MACE-MPA-0 (machine-learned potential) gives CuPt-type In$_{0.5}$Ga$_{0.5}$As an average volume per atom of 26.8 Å^3/atom.
SevenNet-l3i5 (machine-learned potential) predicts that GaAlNP (P3m1) (-0.8% biaxial strain in the (0001) plane) has an average volume per atom of 15.3 Å^3/atom.
GFN1-xTB (tight binding) predicts that ordered Ga$_{1.5}$Al$_{0.5}$O$_3$ (#8) has an average volume per atom of 11.1 Å^3/atom.
MACE-MPA-0 (machine-learned potential) gives FeMnPtNi (#47) (under biaxial strain of +3% in the (001) plane) an average volume per atom of 13.5 Å^3/atom.